Simulation summary

Within r2SCAN+rVV10, the reaction N-H* + N-SiH2I* → (N)2SiH2* + HI (later ligand exchange; following N-H* + SiH2I2 → N-SiH2I* + HI; the grafted Si is bonded to one NH of the surface) on β-Si₃N₄(0001) with 6.0 surface NH₂ and 6.0 surface NH species per square nanometre (cell cross-section 1.50 nm² parallel to the surface) (remark: this method missed its lab check on barriers) is found to have an Ea of 0.74 eV, a reverse activation barrier measured from the adsorbed final state of 0.72 eV and an overall reaction barrier, maximum energy rise from any state to a subsequent state, including product desorption of 1.08 eV.

Within ωB97X-D3(BJ), gaseous Ir(EtCp)2 (name: bis(ethylcyclopentadienyl)iridium) is found to have a Hirshfeld charge on Ir of 0.12 e, a Hirshfeld charge on each ethylcyclopentadienyl ligand of -0.06 e, a Hirshfeld ρs(Ir) of 0.58, a lowest Hirshfeld spin population on one ethylcyclopentadienyl ligand of 0.20 and a highest Hirshfeld spin population on one ethylcyclopentadienyl ligand of 0.22.

An oxygen-for-nitrogen substitution (ON) in wurtzite InN was studied in HSE06 hybrid DFT (remark: a further charge may be stable; this method missed its lab check), where its highest stable charge q equals 1 e and its lowest stable defect charge state equals 0.00 e.

A Ga atom (bonded to 4 O; 3.33 Å from the defect) at interstitial H (charge -1; as H on metal; nearest metals Zn at 1.6 Å, Ga at 1.7 Å, Zn at 3.0 Å, Zn at 3.2 Å and Ga at 3.3 Å) in a-InGaZnO₄ was studied in r2SCAN meta-GGA (remark: such values missed their lab check; a learned potential made the glass; usually not the lowest form at this charge), where its quadrupole interaction constant C_Q of the ⁷¹Ga nucleus equals 15.9 MHz and its electric field gradient asymmetry parameter equals 0.64.

The reaction NH3(g) → NH2* + H* (dissociative adsorption; NH2 goes to the Al adatom and H to the N rest atom) at an adatom and the nearest rest atom (bare Al and bare N) on Al-adatom-stabilized clean AlN(000-1)-(2×2) surface (cell cross-section 1.00 nm² parallel to the surface) was studied in r2SCAN+rVV10, where its Bader charge of the reacting Al atom at the transition state equals 2.44 e and its Bader charge of the reacting H atom at the transition state equals 0.48 e.

Within r2SCAN+rVV10//rev-vdW-DF2, the reaction MoHCp(CO)3* → MoH(cyclo[CCHCHCHCH])(CO)3* + H* on Mo(110) (remark: the same calculation in rev-vdW-DF2 missed its lab check; a much lower path may exist; it probably has a faster way to split) is found to have a barrier height from the adsorbed reactant to the transition state of 1.82 eV and an apparent activation barrier, referenced to the gas-phase reactant of -4.16 eV.

12.5 cat% Si-doped t-ZrO₂ (P42/nmc) with dopants filling, one after another, neighboring cation layers normal to the polar-phase a axis (Zr₂₈Si₄O₆₄ supercell, zero stress) was studied in DFT (PBEsol) (remark: not checked against measurements; the tetragonal cell is distorted, and is tetragonal only on average), where its one third of the trace of the optical dielectric tensor equals 5.28.

Within B2GP-PLYP-D3(BJ)//ωB97X-D3(BJ), the gas-phase dissociative electron attachment e⁻ + BH2(NHMe) → BH2 + NHMe⁻ (remark: not checked against measurements) is found to have a thermochemical threshold at 0 K of 5.43 eV.

Within HSE06 hybrid DFT, a vacancy of Al in α-Al2O3 in R-3c (charge +2, spin 3/2, about C1 symmetry, nucleus: O with 1 O at 1.48 Å and 2 Al at 2.07 to 2.08 Å, 2.71 Å from the atom with the most spin) (remark: a lower, rearranged state exists; the state is in doubt) is found to have a l = 1 component of the spin population in the atom's PAW sphere of 0.052 electrons.

A titanium-for-gallium substitution (TiGa) in wurtzite GaN in P6₃mc was studied in r2SCAN meta-GGA, where its Bader charge of the Ti atom in charge state +1 equals 2.06 e.

Within CCSD(T)//ωB97X-D3(BJ), the vapor-phase conversion of CuCl and AlI₃ into CuI and AlClI₂ by exchange of ligands (remark: not checked against measurements) is found to have a ΔrH(298 K) of -50.6 kJ/mol.

An O atom (bonded to 1 Ga and 3 Zn; 3.86 Å from the defect) at an O vacancy holding two H (charge +2; as one H on metal and a hydroxyl; the missing O was bonded to 4 Zn; nearest metals Zn at 2.1 Å, Zn at 2.2 Å, Zn at 2.3 Å, Zn at 2.8 Å and Zn at 3.7 Å) in amorphous Ga-Zn oxide (Ga:Zn = 1:5) was studied in r2SCAN meta-GGA (remark: not checked against measurements; a learned potential made the glass; without the cell's charged background, about 0.2 eV higher per unit of positive charge; with the core hole its sign may differ), where its initial-state O 1s core-level binding energy shift relative to the O average in the defect-free film equals 0.47 eV and its O 1s binding energy shift in the initial-state approximation, relative to the same atom without the defect equals 0.20 eV.

the aqueous oxidation of the Si-H bond of Si(OSiH3)3-H (a cluster model of silicon's native oxide) by H2O2 with F⁻ (3 additional explicit water molecules, 1 M preassociated etchant, stepwise oxidation) was studied in B3LYP-D4/C-PCM (remark: this method missed its lab check), where its increase in Gibbs energy at 25 °C across the pair of points setting the barrier in ωB97M-V equals 93.5 kJ/mol.

Within PBE0-D3(BJ)//ωB97X-D3(BJ), the addition MoO₂F₂(g) + BCl₃(g) → MoO(BCl₂O)ClF₂(g) (remark: not checked against measurements) is found to have a ΔrH(298 K) of -76.0 kJ/mol.

wurtzite Al0.75Sc0.25N with Zn on 2.08% of the cation sites and Hf on 2.08% of the cation sites (stress-free, one quasi-random Al34Sc12HfZnN48 cell, single domain) was studied in DFT (PBEsol) (remark: not checked against measurements), where its piezoelectric stress constant e33 equals 2.35 C/m2, its piezoelectric stress constant e31 equals -0.73 C/m2, its piezoelectric stress constant e15 equals -0.29 C/m2 and its substrate-clamped piezoelectric coefficient (e31,f) equals -2.09 C/m2.

Within ωB97M-V//ωB97X-D3(BJ), the gas-phase fragmentation [Bi(NH₂)₃]⁺ → [Bi(NH₂)₂]⁺ + NH₂ (remark: not checked against measurements) is found to have a fragmentation energy at 0 K of 0.94 eV.

Within r2SCAN+rVV10, the etch step *RuO2Cl + *Cl → RuO2Cl2(g) (the Ru is an adatom, and takes Cl from the terrace) on Cl-covered Ru(0001) (1.0 Cl atoms per nm² on the terrace) (simulation cell with a 1.01 nm² cross-section parallel to the surface) (remark: the initial surface has a lower form) is found to have a ZPE correction to ΔEr to the separated products of -0.02 eV.

the dipolar dissociation (DD) channel e⁻ + HfCl₂(NH₂)₂ → [NH₂]⁻ + [HfCl₂(NH₂)]⁺ + e⁻ (gas phase) was studied in r2SCAN-D4//ωB97X-D3(BJ) (remark: not checked against measurements), where its thermochemical threshold at 0 K equals 11.02 eV.

Within r2SCAN+rVV10, trifluoroacetylacetone (enol) adsorbed on bare Ir(111) (coverage 0.98 per nm², intact) is found to have a net Bader charge of the adsorbate of -0.42 e and a ΔΦ_ads of -0.31 eV.

the product complex of the gas-phase ligand exchange AlF3 + Al(CH3)2Cl → AlClF2 + Al(CH3)2F (singlet) was studied in PBE0-D3(BJ)//ωB97X-D3(BJ) (remark: not checked against measurements), where its ΔH(298 K) relative to separated reactants equals -195.0 kJ/mol.

Within r2SCAN-D4//ωB97X-D3(BJ), the gas-phase dissociation TaCl2(OMe) → TaCl2 + OCH3 (remark: not checked against measurements; a ground state's spin is unsure) is found to have a bond dissociation energy D_0 of 4.92 eV.

gaseous Zn(SiCl3)Cl (name: chloro(trichlorosilyl)zinc) was studied in ωB97M-V without VV10//ωB97X-D3(BJ) (remark: not checked against measurements), where its static electronic polarizability (αxx + αyy + αzz)/3 equals 15.9 Å³.

Within PBE0-D3(BJ)//ωB97X-D3(BJ), gaseous RuF3⁺ (triplet, cation of: ruthenium trifluoride) (remark: a ground state's spin is unsure) is found to have an electronic energy of the S = 2 state relative to the S = 1 state of -0.02 eV.

a 4-atom Ru cluster on the bare m-HfO₂(-111) surface (unreacted adsorbed state) was studied in r2SCAN+rVV10 (remark: this method missed its lab check), where its energy of the heaped or upright form less the flat-lying form equals 0.17 eV.